Computed values

With HSE06@PBE, we obtain for a 2D sheet of orthorhombic ordered W0.5Mo0.5O3 (#31) (2-layer stack) an electron affinity χ of 6.53 eV.